formula	space group	case	functional	remark	result
Pca2₁ ZrO2 with 6.25% In on cation sites, compensated by vacancies on 1.56% of O sites	-	(001) film at +2% biaxial strain, one quasi-random Zr30In2O63 cell, uniform polarization reversal through the tetragonal structure	r2SCAN+rVV10	the tetragonal structure is no minimum here, so the path may pass by others	mean anion displacement relative to the cations 0.496 Å; effective anion charge averaged over the switching path -1.89 e
CaCuSn	Imm2	r2SCAN structure, axes a < c < b	PBEsol	-	vF (Fermi-surface average) 5.17 ×10⁵ m/s
ordinary Si-Si bond with 2 additional fluorine atoms close to the interface between SiO2 and Si0.75Ge0.25(001) coherently strained to Si	-	1.6 Å into the Si0.75Ge0.25 from interface 1	r2SCAN	one site in one model; its depth differs with its charge; not checked against measurements	binding energy (positive if bound) relative to 2 separate atoms of interstitial F 8.4 Å into the Si0.75Ge0.25 (Fermi level at the VBM of Si0.75Ge0.25) 3.68 eV; binding energy (positive if bound) relative to 2 separate atoms of interstitial F 8.4 Å into the Si0.75Ge0.25 (Fermi level at mid-gap of Si0.75Ge0.25) 4.25 eV; binding energy (positive if bound) relative to 2 separate atoms of interstitial F 8.4 Å into the Si0.75Ge0.25 (Fermi level at the CBM of Si0.75Ge0.25) 3.90 eV
a single Si adatom on V(110)	-	-	RPBE	the same calculation in r2SCAN+rVV10 missed its lab check on barriers; the slab's magnetism may be an artefact	hopping diffusion barrier E_hop along the lowest-barrier direction 0.259 eV
W(110) clean surface	-	reaction AlMe* → Al* + Me* (further dissociation; following AlMe3 → AlMe2* + Me* and then AlMe2* → AlMe* + Me*; the grafted Al is bonded to four W of the surface), 1.13 nm² cell	RPBE//r2SCAN+rVV10	not checked against measurements	reaction energy 0.99 eV; reaction energy to the product, at the best site found 0.55 eV
c-indium(III) oxide	-	magnesium–molybdenum defect pair (Mg_In–Mo_In), charge +1, spin 1/2, on the In site with 6 O at a mean 2.18 Å and the In site with 6 O at a mean 2.19 Å, about C1 symmetry, nucleus: In with 6 O at 2.12 to 2.27 Å, 3.4 Å from the atom with the most spin	DD-PBE0 on HSE06 geometries	-	NQCC of ¹¹⁵In 123 MHz; local spin population from Voronoi analysis 0.010 electrons
polar orthorhombic ZrO2 with Sn substituting for 6.25% of the cations	-	(001) film at -2% biaxial strain, one quasi-random Zr30Sn2O64 cell, single domain, axis 1 the long one and 3 along the polarization as counted from fluorite	PBEsol	not checked against measurements	second-order elastic constant C11 420 GPa; second-order elastic constant C22 377 GPa; second-order elastic constant C33 389 GPa; second-order elastic constant C23 143 GPa; second-order elastic constant C13 130 GPa; second-order elastic constant C12 188 GPa
α-aluminum oxide	-	carbon–gallium defect pair (C_O–Ga_Al), in its lowest form at each charge	r2SCAN	the supercell may bias an open shell's anisotropy; not checked against measurements	min eig(Pij), elastic dipole tensor, q = -1, EF − E_VBM = 0 (positive for expansion) 7.1 eV; middle principal elastic dipole moment at charge -1, Fermi level at VBM (sign convention: positive expands the crystal) 18.6 eV; highest elastic dipole principal value for the defect with charge -1, Fermi level at the top of the valence band (expansion positive) 20.7 eV
Cu(100) clean surface	-	reaction Ti(NMe2)4 → Ti(NMe2)3* + NMe2* (dissociative adsorption), 1.01 nm² cell	RPBE//r2SCAN+rVV10	not checked against measurements	binding energy before reaction (negative if bound) 1.73 eV; E(product) − E(separated reactants) 2.11 eV; energy of reaction from isolated reactants to product, at the best site identified 1.47 eV
cubic BAs	F-43m	Ge migration by the interstitial mechanism, path: the lowest for long-range travel, charge 0	PBEsol	not checked against measurements	migration barrier 1.61 eV; pressure derivative of the migration barrier, dE_m/dP -2.8 Å3; minimum ∂Em/∂ε_biax over orientations, (001) plane, tensile strain positive -34 meV/%; rate of change of the diffusion barrier with equibiaxial tensile strain in the (001) plane, highest value over orientations 159 meV/%; smallest signed change in migration barrier per unit tensile strain over all orientations, uniaxial stress along [110] -42 meV/%; largest (most positive) strain coefficient of the migration energy among orientations, under uniaxial tension along [110] 122 meV/%
reaction Co(iPr-amd)2* → Co(CH3CH(CH3)NC(CH3)NC(CH3)CH3)(iPr-amd)* + H* on Co/Si-terminated CoSi(100) precovered with 10.2 H per nm²	-	1.56 nm² cell, iPr-amd: N,N'-diisopropylacetamidinate	rev-vdW-DF2	the barrier may be far too high, as the path may not begin at the reactant's lowest pose	C–H distance in the transition state, breaking bond 1.57 Å; magnitude of the TS imaginary frequency with the slab atoms held fixed 566 cm-1; net QTAIM charge on the adsorbate in the transition state -1.43 e; E_ZPE(TS) − E_ZPE(IS) -0.18 eV
amorphous form of Ga2O3	-	Ga atom (bonded to 4 O; 3.94 Å from the defect) at an O vacancy (charge 0; the missing O was bonded to 3 Ga; nearest metals Ga at 1.6 Å, Ga at 1.6 Å, Ga at 2.7 Å, Ga at 3.1 Å and Ga at 3.6 Å)	r2SCAN	such values missed their lab check; a learned potential made the glass	nuclear quadrupole coupling constant C_Q of ⁷¹Ga -14.1 MHz; asymmetry ηQ of the quadrupole coupling tensor 0.88
the gas-phase dissociative electron attachment e⁻ + Si(OMe)3(Me-amd) → Si(OMe)3 + Me-amd⁻	-	Me-amd: N,N'-dimethylacetamidinato	PBE0-D3(BJ)//ωB97X-D3(BJ)	not checked against measurements	Eth (thermochemical, 0 K) 2.62 eV
amorphous indium-gallium oxide (3:1 In:Ga)	-	In atom (bonded to 6 O at 2.12 to 2.39 Å), defect-free, quenched sample 5	r2SCAN with semicore states	such values missed their lab check, which had only other elements; a learned potential made the glass; the sign means little, as η is near 1	indium-115 quadrupolar coupling C_Q 212 MHz
OH adsorbed on the clean Ni(100) surface	-	coverage 1.04 per nm², intact	rev-vdW-DF2	-	length of the shortest adsorbate-to-surface O-Ni bond 2.10 Å
N2O(a) → NO(a) + N(a) on the Pt(111) facet	-	-	rev-vdW-DF2	not checked against measurements	energy of reaction with all species adsorbed separately -1.04 eV